Computed values

L12 MnNi3 (space group #221) by r2SCAN+rVV10 → electronic density of states near the Fermi level (within about 0.4 eV) 0.647 states/eV per atom, spin polarization near the Fermi level -25.21 %, largest on-site spin moment 3.617 μB; vs lab value: ordered moment = 3.2 μB (for Mn, ordered alloy)
O2SnV (space group #166), Pb-on-Sn substitution, 14.3% Pb by PBEsol → electronic density of states near the Fermi level (within about 0.4 eV) 0.677 states/eV per atom, spin polarization near the Fermi level 80.11 %, cell spin magnetic moment 12.71 μB, largest on-site spin moment 1.512 μB